We ran HSE06+D3(BJ) on orthorhombic CuTe (biaxial ε∥ = +3%, (001) plane) and found that its lowest optical phonon at the zone centre (negative if imaginary) is 71.65 cm⁻¹.

When hexagonal CrS (P6₃/mmc) is calculated with DFT-r2SCAN (remark: not the ground state), the lowest optical phonon at the zone centre (negative if imaginary) is 132.7 cm⁻¹.

We ran DFT-r2SCAN on tetragonal CsCaP (P4/nmm) (pressure: 8 GPa) and found that its lowest optical phonon at the zone centre (negative if imaginary) is 69.05 cm⁻¹, its mean electronic relative permittivity is 5.777 and its long-wavelength refractive index (mean over directions) is 2.404.

We ran rVV10 on rhombohedral Na₂ScO₆I (R3̄) and found that its lowest optical phonon at the zone centre (negative if imaginary) is 74.09 cm⁻¹.

When tetragonal TiPt₂In (P4/mmm) is calculated with DFT-HSE06, the lowest optical phonon at the zone centre (negative if imaginary) is 79.13 cm⁻¹.

When tetragonal BaVNiAs₂ (I4̄m2) is calculated with DFT-PBEsol, the lowest optical phonon at the zone centre (negative if imaginary) is 84.89 cm⁻¹.

When CsKTl2O2 (Cm) is calculated with DFT-PBEsol, the lowest optical phonon at the zone centre (negative if imaginary) is 46.51 cm⁻¹, the mean electronic relative permittivity is 5.139 and the long-wavelength refractive index (mean over directions) is 2.267.

We ran SevenNet-l3i5+D3(BJ) (machine-learned potential) on hexagonal LiSrAs (P6₃/mmc) and found that its lowest optical phonon at the zone centre (negative if imaginary) is 60.66 cm⁻¹.

We ran DFT-PBEsol on BaSrAsBr (R3m) and found that its lowest optical phonon at the zone centre (negative if imaginary) is 57.83 cm⁻¹, its mean electronic relative permittivity is 6.130, its mean lattice thermal conductivity at 300 K is 1.092 W/(m K), its lattice thermal conductivity across the c axis at 300 K is 1.321 W/(m K), its lattice thermal conductivity along the c axis at 300 K is 0.634 W/(m K) and its mean lattice thermal conductivity at 300 K with a single isotope of each element is 1.095 W/(m K).

When Cs2SeI4 (I4/mmm) (+3% biaxial strain in the (001) plane) is calculated with r2SCAN+D4, the lowest optical phonon at the zone centre (negative if imaginary) is 16.38 cm⁻¹, the mean electronic relative permittivity is 3.499 and the long-wavelength refractive index (mean over directions) is 1.871.

We ran optPBE-vdW on rhombohedral In₄AlN₅ (R3m) (under uniaxial strain of -4.5% in the [11̄00] direction) and found that its lowest optical phonon at the zone centre (negative if imaginary) is 49.42 cm⁻¹.

When SiCl3 (R-3) is calculated with optB88-vdW, the lowest optical phonon at the zone centre (negative if imaginary) is 38.09 cm⁻¹.